Simulation summary

Q: What does OFR2 give for Zr2Pt2Se5Te3 (space group P3m1) (remark: doubtful: it includes the strain energy of another functional's geometry)?
A: The formation energy from the elements is -0.87 eV atom⁻¹.

Q: What does SevenNet-l3i5 (machine-learned potential) give for V3AlN2 (space group P63/mmc)?
A: The formation energy from the elements is -0.86 eV atom⁻¹.